DFT results

With r2SCAN+D3(BJ)-ATM, we obtain for a Ca_Sc center in half-Heusler PtScSb (space group F-43m) (1-in-16 replacement) (remark: doubtful) a substitutional energy of 0.73 eV.
With DFT-PBEsol, we obtain for a neutral Si vacancy (site 3 of 3) in Ni8GeSi3 (space group Pm) (24-atom cell, from the pure elements) an E_f of 2.49 eV.
With TPSS, we obtain for a neutral Va_Al center (next to 4 As) in Ga2Al3P3As2 (space group Cm) (simulation box of 30 atoms) (remark: doubtful) a M_tot per cell of 0.250 μB and a largest atomic spin magnetic moment of 0.042 μB.
With DFT-r2SCAN, we obtain for a neutral Cu interstitial in BaSrCd4P4 (space group C2/m) (30-atom cell) a maximum host-atom displacement of 0.239 Å.
Calculations on Mg2CaAsN (space group C2/m) with DFT (LDA) (remark: doubtful: the cell and its end members may not have kept one structure) yield a formation energy referenced to the P-3m1 phases of CaMg2N2 and CaMg2As2 of 163.6 meV/atom.
With PET-OMat-S (machine-learned potential), we obtain for zinc-blende CdS (110) (film thickness 4.1 Å) an E_surf of 0.29 J/m2.
With DFT-PBEsol, we obtain for a neutral Va_Se center (3-fold site) in ZrSe2 (space group Pca21) (24-atom host supercell, Se-rich regime) an E_f of 2.96 eV.
With DFT-PBE, we obtain for In3GaP4 (space group P-43m) an isotropic aggregate VP of 4.947 km s⁻¹, a polycrystalline transverse sound velocity of 2.783 km s⁻¹ and a θD^el of 315.3 K.
Calculations on a neutral Rh interstitial in Rh (space group Fm-3m) (27-atom cell, from the pure elements) with DFT-PBE yield an E_f of 7.63 eV.
With DFT-PBEsol, we obtain for a neutral Zn vacancy (site 1 of 2) in MgCd2Zn2Te5 (space group Cm) (30-atom cell, from the pure elements) (remark: doubtful) an E_f of 2.39 eV.
Calculations on Al6AsP2Sb3 (space group P31m) with DFT-PBE yield a compression modulus of 60 GPa.
With DFT-PBE, we obtain for Ca2SeSO6 (space group Pmn21) a hole conductivity effective mass (directional harmonic mean) of 2.857 m_e and a formation energy referenced to the Pnma phases of CaSeO3 and CaSO3 of 6.439 meV/atom.